At the r²SCAN+rVV10 level, monoclinic ordered Ba₂AuAs₀.₅P₀.₅ in No. 10 shows a rms displacement at 298 K (As, a) of 0.150 Å, a rms displacement at 298 K (As, b) of 0.112 Å, a rms displacement at 298 K (As, c) of 0.114 Å, a rms displacement at 298 K (P, a) of 0.145 Å, a rms displacement at 298 K (P, b) of 0.112 Å and a rms displacement at 298 K (P, c) of 0.115 Å.

At the r²SCAN level, monoclinic Zn₂GeF₈ in No. 12 shows a rms displacement at 298 K (F, a) of 0.108 Å, a rms displacement at 298 K (F, b) of 0.114 Å and a rms displacement at 298 K (F, c) of 0.111 Å.

According to r²SCAN, monoclinic BaMg₃TiN₄ in No. 8 has a rms displacement at 298 K (Ba, a) of 0.084 Å, a rms displacement at 298 K (Ba, b) of 0.082 Å, a rms displacement at 298 K (Ba, c) of 0.084 Å, a rms displacement at 298 K (Mg, a) of 0.075 Å, a rms displacement at 298 K (Mg, b) of 0.070 Å and a rms displacement at 298 K (Mg, c) of 0.076 Å.

According to r²SCAN, YGa2 in P6/mmm has a rms displacement at 298 K (Y, c) of 0.075 Å, a rms displacement at 298 K (Y, perpendicular to c) of 0.084 Å, a rms displacement at 298 K (Ga, c) of 0.138 Å and a rms displacement at 298 K (Ga, perpendicular to c) of 0.074 Å.

At the r²SCAN+rVV10 level, orthorhombic MnSnS₃ in No. 62 shows a rms displacement at 298 K (S, a) of 0.148 Å, a rms displacement at 298 K (S, b) of 0.099 Å and a rms displacement at 298 K (S, c) of 0.109 Å.

At the r²SCAN+U level, orthorhombic FeAl₂TeO₈ in No. 65 shows a rms displacement at 298 K (Fe, a) of 0.048 Å, a rms displacement at 298 K (Fe, b) of 0.049 Å, a rms displacement at 298 K (Fe, c) of 0.042 Å, a rms displacement at 298 K (Al, a) of 0.055 Å, a rms displacement at 298 K (Al, b) of 0.063 Å and a rms displacement at 298 K (Al, c) of 0.051 Å.

At the r²SCAN+rVV10 level, rhombohedral TlGdSe₂ in No. 166 shows a rms displacement at 298 K (Tl, c) of 0.152 Å, a rms displacement at 298 K (Tl, perpendicular to c) of 0.151 Å, a rms displacement at 298 K (Gd, c) of 0.111 Å, a rms displacement at 298 K (Gd, perpendicular to c) of 0.086 Å, a rms displacement at 298 K (Se, c) of 0.105 Å and a rms displacement at 298 K (Se, perpendicular to c) of 0.097 Å.

At the r²SCAN level, monoclinic InB₅O₈(OH)₂ in No. 5 shows a rms displacement at 298 K (In, a) of 0.059 Å, a rms displacement at 298 K (In, b) of 0.063 Å, a rms displacement at 298 K (In, c) of 0.056 Å, a rms displacement at 298 K (H, a) of 0.142 Å, a rms displacement at 298 K (H, b) of 0.136 Å and a rms displacement at 298 K (H, c) of 0.117 Å.

At the r²SCAN+rVV10 level, Ba2MgSe3 in Pnma shows a rms displacement at 298 K (Se, a) of 0.105 Å, a rms displacement at 298 K (Se, b) of 0.102 Å and a rms displacement at 298 K (Se, c) of 0.106 Å.

According to r²SCAN, monoclinic K₃Rh(C₂O₄)₂Cl₂·4H₂O in No. 12 has a rms displacement at 298 K (H, a) of 0.211 Å, a rms displacement at 298 K (H, b) of 0.265 Å, a rms displacement at 298 K (H, c) of 0.231 Å, a rms displacement at 298 K (C, a) of 0.139 Å, a rms displacement at 298 K (C, b) of 0.133 Å and a rms displacement at 298 K (C, c) of 0.137 Å.

At the r²SCAN+rVV10 level, SrCa3Se4 in Cmmm shows a rms displacement at 298 K (Se, a) of 0.091 Å, a rms displacement at 298 K (Se, b) of 0.091 Å and a rms displacement at 298 K (Se, c) of 0.091 Å.

At the r²SCAN level, trigonal CaBiRuO₆ in No. 163 shows a rms displacement at 298 K (O, c) of 0.096 Å and a rms displacement at 298 K (O, perpendicular to c) of 0.089 Å.

At the r²SCAN+rVV10 level, Cu2MoSe4 in P-42m shows a rms displacement at 298 K (Cu, c) of 0.149 Å, a rms displacement at 298 K (Cu, perpendicular to c) of 0.111 Å, a rms displacement at 298 K (Mo, c) of 0.115 Å, a rms displacement at 298 K (Mo, perpendicular to c) of 0.084 Å, a rms displacement at 298 K (Se, c) of 0.129 Å and a rms displacement at 298 K (Se, perpendicular to c) of 0.113 Å.

At the r²SCAN level, Sr-åkermanite (Sr2MgSi2O7) in P-421m shows a rms displacement at 298 K (Sr, c) of 0.084 Å, a rms displacement at 298 K (Sr, perpendicular to c) of 0.088 Å, a rms displacement at 298 K (Mg, c) of 0.085 Å, a rms displacement at 298 K (Mg, perpendicular to c) of 0.074 Å, a rms displacement at 298 K (Si, c) of 0.068 Å and a rms displacement at 298 K (Si, perpendicular to c) of 0.071 Å.

According to r²SCAN, orthorhombic YAsS in No. 62 has a rms displacement at 298 K (S, a) of 0.078 Å, a rms displacement at 298 K (S, b) of 0.074 Å and a rms displacement at 298 K (S, c) of 0.075 Å.

At the r²SCAN level, monoclinic MgZn₂TeO₆ in No. 15 shows a rms displacement at 298 K (Te, a) of 0.062 Å, a rms displacement at 298 K (Te, b) of 0.056 Å, a rms displacement at 298 K (Te, c) of 0.054 Å, a rms displacement at 298 K (O, a) of 0.085 Å, a rms displacement at 298 K (O, b) of 0.078 Å and a rms displacement at 298 K (O, c) of 0.075 Å.

According to r²SCAN, monoclinic RbEu(SO₄)₂ in No. 15 has a rms displacement at 298 K (Rb, a) of 0.130 Å, a rms displacement at 298 K (Rb, b) of 0.154 Å, a rms displacement at 298 K (Rb, c) of 0.156 Å, a rms displacement at 298 K (Eu, a) of 0.109 Å, a rms displacement at 298 K (Eu, b) of 0.091 Å and a rms displacement at 298 K (Eu, c) of 0.108 Å.

According to r²SCAN, monoclinic ordered Rb₀.₅K₀.₅TlO in No. 8 has a rms displacement at 298 K (Tl, a) of 0.138 Å, a rms displacement at 298 K (Tl, b) of 0.124 Å, a rms displacement at 298 K (Tl, c) of 0.130 Å, a rms displacement at 298 K (O, a) of 0.157 Å, a rms displacement at 298 K (O, b) of 0.125 Å and a rms displacement at 298 K (O, c) of 0.123 Å.

At the r²SCAN level, La3Ni in Pnma shows a rms displacement at 298 K (La, a) of 0.139 Å, a rms displacement at 298 K (La, b) of 0.148 Å, a rms displacement at 298 K (La, c) of 0.147 Å, a rms displacement at 298 K (Ni, a) of 0.127 Å, a rms displacement at 298 K (Ni, b) of 0.189 Å and a rms displacement at 298 K (Ni, c) of 0.173 Å.

According to r²SCAN, tetragonal ordered Hf₀.₈Ti₀.₂C in No. 87 has a rms displacement at 298 K (Hf, c) of 0.046 Å, a rms displacement at 298 K (Hf, perpendicular to c) of 0.046 Å, a rms displacement at 298 K (Ti, c) of 0.060 Å, a rms displacement at 298 K (Ti, perpendicular to c) of 0.056 Å, a rms displacement at 298 K (C, c) of 0.059 Å and a rms displacement at 298 K (C, perpendicular to c) of 0.058 Å.

According to r²SCAN+U, 6H-Ba₃NiRu₂O₉ has a rms displacement at 298 K (Ba, c) of 0.087 Å, a rms displacement at 298 K (Ba, perpendicular to c) of 0.079 Å, a rms displacement at 298 K (Ni, c) of 0.067 Å, a rms displacement at 298 K (Ni, perpendicular to c) of 0.068 Å, a rms displacement at 298 K (Ru, c) of 0.059 Å and a rms displacement at 298 K (Ru, perpendicular to c) of 0.059 Å.

According to r²SCAN, EuBi2S4 in Pnma has a rms displacement at 298 K (S, a) of 0.113 Å, a rms displacement at 298 K (S, b) of 0.106 Å and a rms displacement at 298 K (S, c) of 0.110 Å.

According to r²SCAN+U, monoclinic Cs₂Mn(SO₄)₂·6H₂O in No. 14 has a rms displacement at 298 K (H, a) of 0.194 Å, a rms displacement at 298 K (H, b) of 0.200 Å, a rms displacement at 298 K (H, c) of 0.191 Å, a rms displacement at 298 K (S, a) of 0.141 Å, a rms displacement at 298 K (S, b) of 0.138 Å and a rms displacement at 298 K (S, c) of 0.130 Å.

At the r²SCAN level, monoclinic Ca₂MgN₂ in No. 14 shows a rms displacement at 298 K (Ca, a) of 0.089 Å, a rms displacement at 298 K (Ca, b) of 0.083 Å, a rms displacement at 298 K (Ca, c) of 0.088 Å, a rms displacement at 298 K (Mg, a) of 0.085 Å, a rms displacement at 298 K (Mg, b) of 0.084 Å and a rms displacement at 298 K (Mg, c) of 0.082 Å.

According to r²SCAN+rVV10, gamma-In₂Se₃ in No. 169 has a rms displacement at 298 K (In, c) of 0.144 Å, a rms displacement at 298 K (In, perpendicular to c) of 0.128 Å, a rms displacement at 298 K (Se, c) of 0.131 Å and a rms displacement at 298 K (Se, perpendicular to c) of 0.124 Å.

According to r²SCAN, monoclinic Bi₂O₂(SO₄) in No. 15 has a rms displacement at 298 K (Bi, a) of 0.084 Å, a rms displacement at 298 K (Bi, b) of 0.093 Å, a rms displacement at 298 K (Bi, c) of 0.089 Å, a rms displacement at 298 K (S, a) of 0.087 Å, a rms displacement at 298 K (S, b) of 0.075 Å and a rms displacement at 298 K (S, c) of 0.078 Å.

According to r²SCAN, tetragonal Ag₂InBSe₄ in No. 82 has a rms displacement at 298 K (Se, c) of 0.138 Å and a rms displacement at 298 K (Se, perpendicular to c) of 0.118 Å.

According to r²SCAN, X1-Y₂SiO₅ has a rms displacement at 298 K (O, a) of 0.084 Å, a rms displacement at 298 K (O, b) of 0.082 Å and a rms displacement at 298 K (O, c) of 0.085 Å.

According to r²SCAN+rVV10, orthorhombic Ba₂ScAlSe₅ in No. 36 has a rms displacement at 298 K (Al, a) of 0.097 Å, a rms displacement at 298 K (Al, b) of 0.105 Å, a rms displacement at 298 K (Al, c) of 0.113 Å, a rms displacement at 298 K (Se, a) of 0.097 Å, a rms displacement at 298 K (Se, b) of 0.106 Å and a rms displacement at 298 K (Se, c) of 0.109 Å.

At the r²SCAN+rVV10 level, orthorhombic Rb₂MgTe₂ in No. 72 shows a rms displacement at 298 K (Te, a) of 0.170 Å, a rms displacement at 298 K (Te, b) of 0.159 Å and a rms displacement at 298 K (Te, c) of 0.141 Å.

At the r²SCAN+U level, tetragonal Mg₆CoMnO₈ in No. 123 shows a rms displacement at 298 K (Mg, c) of 0.066 Å, a rms displacement at 298 K (Mg, perpendicular to c) of 0.067 Å, a rms displacement at 298 K (Co, c) of 0.058 Å, a rms displacement at 298 K (Co, perpendicular to c) of 0.061 Å, a rms displacement at 298 K (Mn, c) of 0.064 Å and a rms displacement at 298 K (Mn, perpendicular to c) of 0.061 Å.

At the r²SCAN level, trigonal InHfSbO₆ in No. 163 shows a rms displacement at 298 K (In, c) of 0.063 Å, a rms displacement at 298 K (In, perpendicular to c) of 0.065 Å, a rms displacement at 298 K (Hf, c) of 0.082 Å, a rms displacement at 298 K (Hf, perpendicular to c) of 0.057 Å, a rms displacement at 298 K (Sb, c) of 0.063 Å and a rms displacement at 298 K (Sb, perpendicular to c) of 0.053 Å.